DFT results

1. gas-phase reaction Ni(MeCp)2 + H2O → Ni(MeCp)(OH) + MeCpH: transition-state theory on ωB97M(2)//PBE0-D3(BJ) (remark: not checked against measurements; far from the other functionals; the barrier from the reactants' complex may be much higher) log10 of the rate per molecule in s⁻¹ under 100 Pa of the co-reactant (200 °C) -12.8, log10 of the rate per molecule in s⁻¹ under 100 Pa of the co-reactant (300 °C) -10.1, log10 of the rate per molecule in s⁻¹ under 100 Pa of the co-reactant (400 °C) -8.3
2. gaseous [Mg(tBu)2]2: PBE0-D3(BJ) dipole moment 4.45 D, HOMO energy -5.52 eV, calculated HOMO-LUMO gap 4.95 eV, zero-point energy 1258.6 kJ/mol, standard entropy at 298 K 728 J/(mol K), harmonic wavenumber of the strongest infrared band 2947 cm-1